Computed values

We ran DFT (r2SCAN) on ScTi2N3 (No. 139) and found that its total magnetic moment per atom is 0.00 μ_B/atom. When NaBaLaWO6 (No. 4) is calculated with r2SCAN+U, the volume per atom is 14.2 A^3/atom. We ran DFT (r2SCAN) on GdHf16Ta(CN2)9N18 (No. 156) and found that its ΔHf is -1.26 eV per atom. When Ag4SnGe3P4H12I8Br4 (No. 1) is calculated with hybrid DFT (HSE06), the valence-band Nv*K* at the HSE06 level is 2.9, the mh* in the lightest direction (HSE06) is 0.17 m_e, the HSE06 hole effective mass along the heaviest direction is 35.16 m_e, the HSE06 minimum direct VB1–VB2 splitting near the VBM is 0.23 eV, the assured Nv*K* for holes (HSE06) is 2.9 and the assured hole density-of-states effective mass (HSE06) is 0.78 m_e. When Fe4CoSb2Te2 (Cm) is calculated with DFT (r2SCAN), the mean specific surface energy of the Wulff polyhedron is 0.32 J/m², the flatness of the equilibrium crystal habit is 1.07, the elongation of the Wulff polyhedron is 3.07, the sphericity Ψ of the equilibrium particle shape is 0.74 and the ΔEf (5 nm particle) is 0.075 eV per atom. We ran DFT (r2SCAN) on TaWCoNiB2(120) surface (No. 31) (ISPIN = 1) and found that its vacuum work function is 4.81 eV. When corundum-type V2O3 (R-3c) is calculated with r2SCANh, the ΔHf is -2.84 eV per atom. As measured, it has a formation enthalpy of -290 kcal/mol (298 K). We ran r2SCAN+U on PbV2O7 (P21) and found that its total magnetic moment per atom is 0.00 μ_B/atom. When the (01-12) surface of In7Te10 (R32) is calculated with HSE06, as a correction to r2SCAN+rVV10 (remark: a learned potential puts a cut that couldn't be used 0.11 J/m² lower), the IP_HSE06 is 5.56 eV and the hybrid-functional (HSE06) electron affinity at the most stable facet is 3.85 eV. When TiAl2Ge(112) surface (No. 139) is calculated with DFT (r2SCAN), the surface formation energy is 1.12 J/m². When Zr4SiB2N2 (No. 187) is calculated with DFT (r2SCAN), the ΔHf is -1.30 eV per atom. When Ge3MoTe3O2F16 (No. 5) is calculated with r2SCAN+rVV10, the ρ is 4.57 g/cm^3 and the energy of cohesion is 4.09 eV per atom. We ran DFT (r2SCAN) on a dilute Cu solute in zirconium monogermanide (ZrGe) (No. 62) and found that its copper heat of solution is 0.38 eV, its ΔH_sol(Cu) at saturation is 0.55 eV, its lattice volume change per dissolved copper atom is -1.9 Å^3 and its excess of the dissolution enthalpy at saturation over its element-referenced value is 0.16 eV. When HfW2B4(015) surface (No. 71) is calculated with DFT (r2SCAN), the surface formation energy is 2.51 J/m². When V2Al3C (No. 194) (face: (0 0 1)) is calculated with r2SCAN+rVV10, with faces that a learned potential relaxed and DFT didn't, the E_form of a 5 nm particle from MLFF-relaxed slabs not re-relaxed in DFT is -0.173 eV per atom. When Ba2Ru2Cu4P5 (No. 139) is calculated with DFT (r2SCAN), the total magnetic moment per atom is 0.00 μ_B/atom.